Calculated properties

Calculations on substitutional antimony on an titanium site in a-Ti47N33O20 (unweighted average over sites) with RPBE on r2SCAN geometries (remark: not checked against measurements; a learned potential made the glass; some hops don't start from their lowest state; sites were chosen for an easy hop of the host's atom) yield a barrier to hop into a neighbouring Ti vacancy of 0.21 eV.